Relaxed structures from a DFT study of a Ge vacancy near the interface of HfO2/SiO2 on Si0.75Ge0.25(001) strained to Si

They can include metastable forms and reference structures, such as a clean host or a free molecule. Learned potentials proposed many of the starting structures, and made any amorphous part.

A periodic cell (Ge43H8Hf66O260Si200, charge -1, net moment 1 μB), relaxed in HSE06:
577
Lattice="10.8885 10.8885 0 -10.8885 10.8885 0 1.0626 -0.3853 38.1647" pbc="T T T"
O -2.552 8.094 0.139
O -8.02 13.614 0.09
O 2.814 13.642 0.125
Si -6.824 14.716 0.249
O -2.526 18.97 0.15
Si -1.394 20.135 0.223
Si 1.619 1.715 0.345
Si 2.003 7.039 0.324
Si -1.393 9.228 0.251
Si 4.078 9.356 0.312
Si 4.037 14.717 0.259
Si 2.053 17.946 0.321
Si -3.671 6.962 0.441
Si -6.725 9.368 0.386
Si 1.598 12.591 0.381
Si -3.65 17.834 0.424
Si -1.746 3.546 0.519
Si 7.503 12.667 0.514
Si -3.374 12.604 0.581
Si -1.705 14.33 0.621
Si 0.28 19.022 1.513
Si 3.08 5.472 1.649
Si 0.257 8.108 1.558
Ge 5.617 8.152 1.64
Ge -8.039 10.921 1.575
Ge 2.831 10.906 1.581
Si 8.514 10.912 1.649
Si -5.198 13.624 1.645
Si 5.676 13.636 1.629
Si -2.353 10.852 1.742
Ge -2.55 16.223 1.749
Si 3.051 16.355 1.665
Ge 0.08 2.733 1.769
Ge -2.577 5.37 1.765
Ge -5.212 8.163 1.77
Ge 0.077 13.469 1.933
Si 4.3 12.238 2.949
Ge 1.569 4.184 3.006
Si -1.098 6.78 3.007
Si -9.364 9.516 2.994
Si 1.517 9.507 3.026
Ge 7.022 9.596 2.985
Si -6.568 12.226 2.968
Ge 1.548 15.055 3.025
Si -1.052 17.652 2.954
Si -3.987 4.079 3.143
Si -6.567 6.77 3.13
Si 4.368 6.765 3.103
Si -1.122 1.278 3.175
Ge -3.727 9.516 3.188
Si -3.94 14.931 3.159
Si -1.084 11.953 3.385
Si 2.942 8.17 4.343
Ge -2.469 19.023 4.339
Si -2.543 2.709 4.421
Si 0.208 5.492 4.421
Si -7.979 8.185 4.383
Si -5.251 10.897 4.409
Si 5.615 10.916 4.384
Ge -7.944 13.599 4.364
Ge 2.941 13.599 4.368
Si 0.196 16.37 4.448
Si -5.255 5.451 4.525
Si -10.632 10.838 4.479
Si -2.519 13.532 4.453
Si -5.218 16.329 4.516
Ge -2.226 8.159 4.683
Si 0.283 10.551 4.793
Si 1.439 6.995 5.702
Si 6.976 12.254 5.745
Si 1.577 1.368 5.806
Si -1.171 4.108 5.768
Si 4.203 4.153 5.777
Si -3.862 6.806 5.813
Si -6.613 9.537 5.78
Si 4.274 9.545 5.761
Si -3.928 12.246 5.784
Si 1.603 12.225 5.796
Si -1.159 14.958 5.785
Si 4.254 14.973 5.79
Si -3.843 17.709 5.816
Si 1.558 17.728 5.755
Si -1.149 20.396 5.769
Si -0.153 8.605 6.515
Si 0.192 2.747 7.143
Ge 2.805 5.579 7.115
Si 5.651 8.195 7.144
Ge -2.52 10.844 7.12
Ge 8.352 10.886 7.124
Ge -5.32 13.637 7.142
Si 0.22 13.599 7.147
Ge 5.62 13.606 7.146
Si -2.496 5.486 7.166
Si -5.241 8.175 7.158
Si -7.94 10.928 7.164
Si 2.969 10.934 7.177
Si -2.485 16.349 7.165
Ge 2.897 16.356 7.158
Ge 0.176 19.029 7.169
Si -1.154 7.043 8.31
Ge 1.376 9.537 8.291
Si -1.163 1.378 8.504
Ge -3.888 4.127 8.539
Si 1.5 4.16 8.509
Si -6.586 6.815 8.531
Si 4.275 6.844 8.503
Si -3.915 9.545 8.542
Si 6.996 9.537 8.543
Ge -9.335 9.57 8.54
Si -1.168 12.252 8.493
Ge -3.922 15.026 8.53
Si 1.529 14.985 8.538
Si -6.634 12.283 8.573
Si 4.298 12.26 8.582
Si -1.176 17.682 8.589
Si 0.142 5.601 9.782
Ge 2.846 8.225 9.816
Si 0.139 10.878 9.844
Si 2.904 2.836 9.863
Si -5.271 5.472 9.931
Si 5.587 5.495 9.913
Ge -7.938 8.173 9.944
Si -2.533 8.196 9.869
Si 8.345 8.187 9.923
Si -5.232 10.939 9.91
Si 5.685 10.92 9.922
Si 11.016 10.903 9.894
Ge -2.555 13.594 9.918
Ge 8.351 13.593 9.938
Si 2.94 13.681 9.886
Si 0.197 16.333 9.938
Si 1.524 1.429 11.096
Si 1.53 12.272 11.082
Si -1.198 4.209 11.176
Si 1.52 6.841 11.246
Si -3.908 6.853 11.232
Si 4.301 9.564 11.201
Si 4.275 4.135 11.322
Si 6.95 6.843 11.25
Si -6.538 9.575 11.265
Si -1.218 9.56 11.293
Si 9.675 9.555 11.329
Si -1.209 15.005 11.259
Si 4.292 15.008 11.339
Si 1.545 17.698 11.314
Si -3.91 12.241 11.368
Si 6.991 12.237 11.384
Ge 0.141 2.733 12.471
Ge -7.961 11.021 12.471
Ge 2.934 11.002 12.471
Ge 0.151 13.538 12.504
Ge -2.576 5.5 12.645
Si 2.936 5.569 12.644
Si 0.178 8.2 12.63
Ge -5.212 8.202 12.713
Ge 5.629 8.207 12.689
Si -5.255 13.639 12.723
Si 5.644 13.629 12.741
Ge -2.589 16.375 12.657
Si 2.962 16.429 12.689
Si 0.184 19.077 12.656
Si -2.569 10.869 12.761
Si 8.323 10.876 12.781
Ge 1.543 4.106 13.844
Si -9.269 9.612 13.836
Si 1.617 9.601 13.835
Ge 1.54 14.961 13.85
Si -1.169 6.87 14.034
Si -6.624 12.241 14.036
Si -1.142 12.209 14.031
Si 4.263 12.227 14.039
Si 9.756 12.252 14.006
Si -1.176 17.746 14.044
Si 4.203 6.925 14.145
Si -3.933 15 14.123
Si 6.971 15.013 14.116
Si -6.665 6.929 14.16
Ge -3.869 9.534 14.316
Ge 6.999 9.526 14.302
Si 0.529 0.208 15.249
Si 2.619 2.527 15.191
Si -0.002 5.233 15.191
Si 2.613 13.392 15.203
Si -0.008 16.098 15.186
Si -2.2 2.992 15.283
Si -7.652 8.794 15.308
Si 3.229 8.782 15.311
Si 0.526 11.07 15.264
Si -2.209 13.86 15.282
Si -5.054 5.772 15.421
Si 5.813 5.764 15.413
Si -5.852 10.439 15.35
Si 5.028 10.428 15.356
Si -2.649 7.843 15.603
Si 8.221 7.835 15.597
O 1.547 1.404 15.697
O 1.541 12.27 15.712
O -1.099 4.124 15.762
O -1.11 14.995 15.756
O -3.834 6.76 15.871
O 7.033 6.755 15.856
H 0.753 5.839 16.308
H 0.751 16.703 16.301
O 3.037 3.313 16.549
O -2.745 13.098 16.63
O 8.149 13.111 16.625
O 3.039 14.183 16.556
O 0.286 10.254 16.674
O 0.282 21.17 16.661
O 5.117 5.399 16.846
O 2.459 8.663 16.791
H 5.272 10.849 16.767
H -5.617 10.862 16.762
O 5.135 16.278 16.846
O 2.453 19.57 16.782
O -2.001 8.077 17.105
O -2.025 18.958 17.101
Si 1.264 9.377 17.643
Si 1.253 20.283 17.629
Si 2.572 3.394 18.091
Si -3.04 13.609 18.132
Si 7.852 13.605 18.132
Si 2.573 14.279 18.096
O -4.436 14.424 18.057
O 6.451 14.412 18.071
O 1.055 3.998 18.216
O -0.858 5.928 18.165
O 1.055 14.884 18.216
O -0.854 16.82 18.159
Si 5.302 4.65 18.253
Si -1.108 7.516 18.342
Si 5.306 15.534 18.256
Si -1.117 18.407 18.334
O 0.306 19.172 18.329
O 0.321 8.27 18.354
O -1.679 3.485 18.616
O -1.68 14.378 18.61
O -8.241 12.81 18.726
O 2.651 12.811 18.741
O 3.811 4.225 18.76
Si -0.4 4.499 18.789
O -8.953 10.285 18.799
O 1.95 10.28 18.802
O 3.811 15.117 18.759
Si -0.4 15.389 18.786
O -3.409 12.387 19.101
O 7.489 12.373 19.092
O -4.955 5.566 19.437
O 5.93 5.569 19.436
Si 2.043 11.649 19.66
Si -8.851 11.656 19.654
O -1.874 7.764 19.783
O -1.874 18.652 19.779
O 0.535 1.267 20.038
O 0.538 12.144 20.04
O -4.238 10.084 20.126
O 6.651 10.081 20.127
O -0.189 4.712 20.366
Si -3.371 11.443 20.397
Si 7.52 11.44 20.396
O -0.192 15.602 20.363
O -1.784 11.138 20.621
O 9.106 11.137 20.625
Si -4.523 16.076 20.949
Si -4.522 5.186 20.951
O -7.986 11.474 21.003
O 2.904 11.468 21.01
Si -0.513 1.027 21.214
O -3.082 4.533 21.243
Si -0.514 11.913 21.215
O -3.084 15.422 21.24
Si -1.703 7.987 21.38
Hf -4.902 8.796 21.442
Hf 5.985 8.796 21.445
Si -1.703 18.875 21.376
O -5.629 15.055 21.588
O 5.26 15.054 21.589
O -4.528 6.657 21.656
O 6.359 6.658 21.655
O 3.231 5.767 21.831
O -0.546 8.942 21.79
O -3.844 12.111 21.781
O 7.043 12.111 21.778
O 3.233 16.654 21.829
O -0.546 19.831 21.785
Hf -1.19 4.461 21.978
O -6.743 8.231 22.045
O 4.144 8.232 22.047
Hf -1.191 15.349 21.976
O -0.869 2.41 22.059
O -0.868 13.298 22.057
O -1.588 6.571 22.221
O -3.053 8.555 22.192
O 7.836 8.554 22.191
O -1.588 17.459 22.218
O 2.837 3.154 22.325
O 1.548 7.713 22.315
O 2.839 14.041 22.326
O 1.549 18.601 22.311
Si 3.871 4.376 22.351
Si 3.872 15.263 22.351
O 0.153 0.28 22.491
Si 3.007 7.195 22.536
O 0.147 11.167 22.495
Si 3.007 18.082 22.533
O -5.478 10.253 22.73
O 5.41 10.254 22.732
Hf -7.772 11.928 22.912
Hf 3.119 11.927 22.917
O 0.374 4.803 23.308
Hf 0.69 9.239 23.296
O 0.374 15.69 23.307
Hf 0.69 20.127 23.291
O -8.3 9.966 23.436
O 2.588 9.966 23.442
Hf -3.326 6.63 23.48
Hf -3.326 17.519 23.479
Hf -4.323 11.738 23.672
Hf 6.567 11.738 23.672
O -6.018 12.816 23.724
O 4.872 12.816 23.729
O 1.577 1.822 23.877
O 1.576 12.71 23.877
O 3.828 4.602 24.006
O -4.431 5.005 23.987
O 3.828 15.492 24.006
O -4.431 15.895 23.987
Hf -0.461 1.546 24.108
O -2.048 4.864 24.104
Hf -0.461 12.433 24.11
O -2.047 15.752 24.102
O 3.338 7.213 24.208
O -5.02 7.602 24.21
O 5.869 7.603 24.211
O -2.493 12.868 24.16
O 8.395 12.869 24.16
O 3.337 18.102 24.205
Hf 1.832 3.831 24.336
Hf -6.452 9.195 24.284
Hf 4.436 9.196 24.288
Hf 1.832 14.719 24.335
O 0.562 7.829 24.826
O 0.562 18.717 24.82
Hf -0.477 6.032 24.888
O -2.175 7.434 24.94
O -0.251 10.615 24.899
O 10.633 10.614 24.893
Hf -0.477 16.92 24.886
O -2.176 18.321 24.94
O -4.674 10.154 25.046
O 6.215 10.155 25.048
Hf 5.031 5.914 25.154
O -7.183 11.21 25.234
O 3.706 11.21 25.241
Hf -3.401 14.493 25.177
Hf 7.486 14.494 25.177
Hf 5.031 16.802 25.154
O 0.107 3.059 25.42
O 0.108 13.948 25.421
O 1.363 5.483 25.614
O 1.364 16.371 25.611
O -4.328 12.565 25.676
O 6.561 12.565 25.679
Hf -6.365 13.068 25.861
Hf 4.524 13.067 25.867
O 2.703 3.005 26.051
O 2.703 13.893 26.05
O -5.316 14.89 26.092
O 5.572 14.891 26.093
Hf 2.147 7.312 26.175
O -7.189 8.769 26.185
O 3.701 8.768 26.189
Hf 2.147 18.2 26.171
O -4.199 6.262 26.494
O 6.688 6.262 26.495
O 3.742 6.019 26.671
O -2.282 9.761 26.68
O 8.605 9.759 26.679
O 3.742 16.908 26.67
O -1.111 5.993 26.766
O -1.11 16.881 26.764
Hf -2.593 7.572 26.942
Hf 8.294 7.572 26.943
Hf 10.524 10.424 26.949
Hf -4.066 10.638 26.908
Hf 6.823 10.639 26.91
O 1.454 0.767 27.02
O 1.277 9.115 27.041
Hf -0.363 10.422 26.956
O 1.457 11.655 27.029
O 1.274 20.003 27.035
O -2.914 3.747 27.072
Hf -7.873 10.463 27.076
Hf 3.017 10.461 27.084
O -2.913 14.633 27.072
O -0.964 1.45 27.207
O -0.96 12.338 27.21
Hf 0.932 2.705 27.325
Hf 0.932 13.592 27.323
O -6.202 11.784 27.507
O 4.687 11.783 27.513
O -4.387 8.821 27.722
O 6.498 8.824 27.726
Hf -4.385 4.911 28.063
Hf -4.383 15.799 28.063
O 1.935 6.893 28.231
O -0.92 7.925 28.185
O 1.934 17.782 28.227
O -0.922 18.811 28.185
O -3.633 12.023 28.334
O 7.253 12.023 28.339
O -0.51 3.909 28.362
O -0.509 14.795 28.364
O 2.237 3.777 28.483
Hf -2.021 13.378 28.547
Hf 8.866 13.38 28.544
O 2.236 14.663 28.483
O -5.983 14.566 28.637
O 4.903 14.565 28.638
Hf 3.373 5.461 28.659
O -2.87 6.168 28.71
Hf 3.372 16.349 28.659
O -2.868 17.052 28.709
Hf -0.938 5.852 28.913
Hf -0.936 16.738 28.91
O -5.677 6.393 29.008
O 5.21 6.395 29.008
O -8.122 9.709 29.038
O 2.77 9.706 29.047
O -0.269 10.318 29.035
O 10.617 10.319 29.027
Hf 0.825 8.5 29.147
Hf 0.824 19.389 29.14
Hf -5.296 12.762 29.364
Hf 5.589 12.761 29.37
O 0.917 1.862 29.52
O 0.914 12.749 29.532
Hf -5.118 8.331 29.555
Hf 5.761 8.331 29.558
O -3.593 14.343 29.574
O 7.294 14.346 29.575
O -5.485 10.48 29.808
O 5.4 10.483 29.82
O -7.161 12.39 30.056
O 3.723 12.389 30.064
O 0.171 6.924 30.276
O 0.172 17.811 30.272
Hf 2.354 2.961 30.369
O -1.631 12.74 30.431
O 9.263 12.746 30.427
Hf 2.35 13.852 30.371
O 2.892 5.092 30.541
O -3.51 8.22 30.544
O 7.371 8.202 30.54
O 2.886 15.984 30.54
Hf -7.28 10.361 30.686
Hf 3.607 10.359 30.7
Hf 10.889 11.363 30.742
Hf 0 11.36 30.754
O -1.344 4.631 30.926
O -1.345 15.512 30.936
O 0.893 20.233 31.044
O -6.472 8.478 31.056
O 4.416 8.477 31.069
O 0.894 9.343 31.054
O -5.031 13.36 31.408
O 5.852 13.369 31.412
Hf -2.961 14.11 31.569
Hf 7.927 14.117 31.567
O 1.943 0.835 31.756
O 1.067 3.671 31.834
O 1.941 11.716 31.775
O 1.065 14.558 31.841
Si -0.303 4.479 32.142
Si -3.172 8.4 32.112
Si 7.715 8.393 32.105
O 3.52 3.374 32.228
O 3.513 14.266 32.224
Si -0.305 15.363 32.152
O -3.82 15.793 32.245
O -3.815 4.908 32.257
Hf 0.274 7.853 32.325
Hf 0.275 18.739 32.311
O 2.403 7.198 32.43
O -1.714 7.832 32.36
O -1.006 10.976 32.449
O 9.881 10.973 32.435
O 2.403 18.088 32.421
O -1.713 18.72 32.353
O -3.415 9.941 32.506
O 7.471 9.938 32.483
Hf 2.522 5.171 32.631
Hf 2.52 16.063 32.631
Si -6.054 13.464 32.681
Si 4.827 13.472 32.683
O 0.358 5.798 32.781
O -3.065 12.582 32.809
O 7.819 12.58 32.794
O 0.357 16.686 32.784
O -4.378 7.577 32.92
O 6.517 7.573 32.927
O -7.687 9.824 32.854
O 3.21 9.823 32.873
O -6.64 11.982 33.025
O 4.244 11.991 33.038
O 4.741 5.939 33.118
Hf -6.828 7.942 33.125
Hf 4.057 7.937 33.143
Si -2.469 11.125 33.112
Si 8.415 11.121 33.09
Si -8.151 11.347 33.148
O 4.736 16.831 33.108
Si 2.737 11.344 33.167
O -1.108 3.572 33.254
Si -4.505 5.929 33.265
Si 6.389 5.924 33.262
O -1.106 14.459 33.269
O -5.444 14.154 34.023
O 5.421 14.177 34.024
O 0.288 8.699 34.115
O 0.295 19.588 34.1
O 1.917 0.775 34.461
O 1.92 11.646 34.487
O 2.45 5.182 34.586
O 2.459 16.087 34.587
O -3.702 5.832 34.677
O -2.606 10.937 34.732
O 8.27 10.934 34.709
O -3.679 16.701 34.664
Si -0.898 3.414 34.917
Si -0.891 14.293 34.93
O 3.419 7.587 34.989
O 3.426 18.502 34.977
O 0.632 2.867 35.252
O 0.635 13.748 35.262
O -1.628 7.441 35.421
O 8.806 13.357 35.431
O -1.616 18.319 35.406
O 3.502 2.497 35.494
O -1.27 4.885 35.457
O -2.072 13.354 35.464
O 3.49 13.378 35.508
O -1.244 15.764 35.479
Si -0.128 19.003 35.536
Si 1.966 1.932 35.608
Si 2.442 6.426 35.618
Si -0.134 8.115 35.554
Si 1.959 12.808 35.631
Si -5.759 13.639 35.557
Si 5.112 13.645 35.554
Si -2.39 16.918 35.642
Si 2.459 17.338 35.609
Si -2.409 6.043 35.653
Si 7.814 12.1 35.729
O -4.665 12.422 35.701
O 6.204 12.426 35.662
Si -3.054 12.091 35.771
O 0.934 6.95 35.876
O 0.949 17.853 35.878
O -0.062 9.17 36.813
O -5.433 14.636 36.804
O 5.435 14.624 36.814
O -0.074 20.069 36.786
O 1.886 1.219 37.054
O 2.835 5.853 37.085
O -3.04 5.98 37.143
O 1.862 12.119 37.088
O 2.879 16.785 37.073
O -3.02 16.857 37.13
O 8.121 11.637 37.23
H -4.998 9.552 37.349
H 5.774 9.561 37.267
O -2.73 11.614 37.268
H -0.208 3.6 37.359
H -0.085 14.308 37.465
O -6.738 7.856 38.05
O 4.031 7.875 37.994
